SrCaO2 (P4/nmm), 4 + 4 superlattice / HSE06+BSE / refractive index at 589 nm with excitons 2.034
rhombohedral AlN (R3m), pressure: 5 GPa / HSE06+BSE / refractive index at 589 nm with excitons 2.162; vs experiment: AlN (phase not stated) at ambient pressure: refractive index = 2.2 (visible light)
cubic Ba2ZrSnO6 (Fm-3m) / HSE06+BSE / refractive index at 589 nm with excitons 2.155
orthorhombic BN (Fmm2) / G0W0+BSE / refractive index at 589 nm with excitons 2.024; vs experiment: BN (cubic, F-43m): refractive index = 2.12